First-principles data

(111) FeCo3 surface (Pm-3m) | DFT-r2SCAN | workfunction: 5.15 eV
(11-24) TiPtAl surface (P63/mmc) | DFT-r2SCAN | workfunction: 4.16 eV
(11-24) EuZnGe surface (P63/mmc) | DFT-r2SCAN | workfunction: 3.51 eV
(110) D03-ordered triiron aluminide surface | DFT-r2SCAN | workfunction: 4.75 eV
(01-12) NdCo12B6 surface (R-3m) | DFT-r2SCAN | workfunction: 4.66 eV
(104) Zr4MoZn3 surface (P4/mmm) | DFT-r2SCAN | workfunction: 4.12 eV
(100) SrPdIn3 surface (I4mm) | DFT-r2SCAN | workfunction: 3.81 eV
(010) CoZnGa surface (Pmmm) | DFT-r2SCAN | workfunction: 4.39 eV
Ag6NiF12 (R-3), (01-12) surface | DFT-r2SCAN | workfunction: 6.58 eV
(100) Zr2ZnAs surface (P21/m) | DFT-r2SCAN | workfunction: 4.24 eV
(111) B2 TiBe surface | DFT-r2SCAN | workfunction: 3.93 eV
(010) Mn5Fe surface (Cmmm) | DFT-r2SCAN | workfunction: 4.04 eV
(210) ScPdGa surface (Pnma) | DFT-r2SCAN | workfunction: 3.82 eV
V3P (P42/n), (110) surface | DFT-r2SCAN | workfunction: 3.61 eV
Mn3Fe2Si3 (P63/mcm), (11-22) surface | DFT-r2SCAN | workfunction: 4.29 eV
Cu3Be (P4/mmm), (101) surface | DFT-r2SCAN | workfunction: 4.60 eV
(021) Zr3Co surface (Cmcm) | DFT-r2SCAN | workfunction: 3.19 eV
IrCu3 (Pnma), (001) surface | DFT-r2SCAN | workfunction: 4.66 eV
La2Co2Rh3B4 (Fmmm), (133) surface | DFT-r2SCAN | workfunction: 3.55 eV
(001) HfTe surface (P4/nmm) | r2SCAN+rVV10 | workfunction: 3.50 eV
(10-12) GdZnGa surface (P63/mmc) | DFT-r2SCAN | workfunction: 3.60 eV
(210) CsCl-type YAl surface | DFT-r2SCAN | workfunction: 3.44 eV
(11-20) Mn4Co3 surface (R-3) | DFT-r2SCAN | workfunction: 3.90 eV
(103) ScIr2Si2 surface (I4/mmm) | DFT-r2SCAN | workfunction: 4.65 eV